r²SCAN+rVV10 predicts that a (130) slab of orthorhombic Bi2 Cs2 Pb1 in No. 72 has a surface formation energy of 0.2 J/m2.

r2SCAN gives a (115) slab of tetragonal Mn4 Ni15 Sb1 in No. 123 (slab: large) an E_ad of H using r²SCAN of -0.82 eV.

r²SCAN+rVV10 gives orthorhombic K2 Li2 Sn1 Te4 in No. 72 a total magnetic moment per atom of 0.0 Bohr magnetons per atom.

r²SCAN+rVV10 gives orthorhombic Cs2 Pt1 Se2 in No. 71 a total magnetic moment per atom of 0.0 Bohr magnetons per atom.

HSE06 predicts that tetragonal La4 Se3 Zn1 in No. 139 has a theoretical E_g of 0.0 eV.

r2SCAN predicts that the neutral point defect Va_La in orthorhombic Ag9 La2 Mg3 in No. 21 (La-rich) has an E_f of 3.0 eV.

HSE06 predicts that orthorhombic Ge1 P1 Y2 in No. 63 has an enthalpy of formation of -1.4 eV/atom.

r2SCAN gives NiAs-type ZrTe a total magnetic moment per atom of 0.0 Bohr magnetons per atom.

r2SCAN predicts that the (0001) surface of BiTa7O19 in P-6c2 has a surface formation energy of 1.6 J/m2.

r2SCAN gives a (211) slab of orthorhombic Os1 Ta1 Zr1 in No. 74 a vacuum work function of 4.1 eV.

r2SCAN gives a (301̄) slab of monoclinic Hf2 O1 Zr1 in No. 9 a surface formation energy of 2.1 J/m2.

r²SCAN+U predicts that Ba8Ca8Mo7TeF56 in P1 has an enthalpy of formation of -3.6 eV/atom.

r2SCAN gives a (100) slab of orthorhombic Dy1 Ni1 Sn1 in No. 62 (spin-unpolarized) a vacuum work function of 2.7 eV.

r²SCANh gives rhombohedral Bi7 Ca12 Ge12 O48 Tl1 in No. 148 an enthalpy of formation of -2.2 eV/atom.

r2SCAN predicts that monoclinic C1 Sc5 in No. 12 has a largest site-resolved magnetic moment of 0.58 μB, a μ_0M_s of 0.00 T, an absolute DOS spin polarization at E_F of 0.00 % and a ferromagnetic stabilization energy relative to the lowest competing magnetic order of -68 meV per magnetic atom.

r²SCAN+U predicts that a (100) slab of cubic O4 Ti1 V2 in No. 227 (on: cation) (remark: with the H2O split) has a ΔE_ads(H₂O) at a metal/metalloid cation site of -1.60 eV and a cation-site adsorption energy of CO relative to that of H₂O of 0.29 eV.

r2SCAN predicts that the neutral point defect Va_N in orthorhombic Hf4 N6 U1 in No. 63 has a total magnetic moment change ΔM upon vacancy formation of 0.01 μB.

HSE06 gives orthorhombic Ge1 O8 Ti3 in No. 65 a theoretical minimum direct band gap of 3.14 eV and a theoretical SOC-corrected band gap of 3.14 eV.

HSE06 predicts that monoclinic Nb1 O8 V3 in No. 10 has an enthalpy of formation of -2.7 eV/atom.

HSE06 gives the neutral point defect Va_O in cubic Ac1 Ga1 O3 in No. 221 a total magnetic moment change ΔM upon vacancy formation of 0.00 μB.

r2SCAN gives hexagonal B2 Ir3 Sm1 in No. 191 (remark: 4f moments left out) a total magnetic moment per atom of 0.0 Bohr magnetons per atom.

r2SCAN gives hexagonal Cu1 Sb1 in No. 194 a total magnetic moment per atom of 0.0 Bohr magnetons per atom.

r²SCAN+rVV10 gives tetragonal Ga2 S2 Te1 in No. 109 a minimum eigenvalue of the hole effective-mass tensor of 2.17 mₑ, a hole effective mass in the heaviest direction of 2.72 mₑ, a splitting between the spin-up and spin-down valence band maxima of 0.00 eV and a separation ΔE between the top valence band and the next lower band at the hole band edge of 0.61 eV.

r²SCAN+U gives GdFe3(BO3)4 in P3121 an enthalpy of formation of -2.5 eV/atom.